Simulation summary

1. Co$_6$Ta$_7$ μ phase: DFT (r2SCAN) average volume per atom 14.2 Å³/atom